compound & space group & case & functional & result \\
\hline
CoFe & R-3m, no. 166 & (11-20) face, 3.8 Å film & GGA-PBE & total magnetic moment per atom 2.28 μB/atom \\
In$_4$PSb$_3$ & P-4m2, no. 115 & neutral Sb-on-In antisite (next to 2 P and 2 Sb), 32-atom cell & GGA-PBEsol & mean radial displacement of the defect's first coordination shell (positive outward) 0.098 Å; maximum change in position of a host atom 0.151 Å \\